DFT results

When an atomically thin sheet of ZrSeTe in No. 156 (4-layer stack) is calculated with PBE+D3(BJ) (remark: doubtful), the work function φ is 4.88 eV.
We ran rev-vdW-DF2 on the (001) Zr2N surface in No. 136 (8.2-Å-thick slab) and found that its electronic DOS in a window of about ±0.2 eV centered on the Fermi energy is 0.936 states/eV per atom.